Task: estimate the HISS result for inverse spinel MgIn2S4 (#74) (with r2SCAN cell and atomic positions).
Answer: calculated least direct gap 2.47 eV